A surface Rh atom (bonded to 9 Rh, and to Cl of the adsorbate; 0.1 Å above the adsorbate-free surface's top heavy atom; one of 6 alike) beside reacted Cl2 (split into 2 × Cl (on Rh)) on adsorbate-free Rh (111) facet (coverage 1.01 × 10¹⁴ cm⁻²) was studied in PBEsol ΔSCF on r²SCAN+rVV10 geometries (remark: other products may be lower), where its BE(Rh 3d5/2) relative to the Fermi edge with single-line experimental calibration equals 306.88 eV and its ΔE_B(Rh 3d5/2) relative to the substrate line equals -0.34 eV.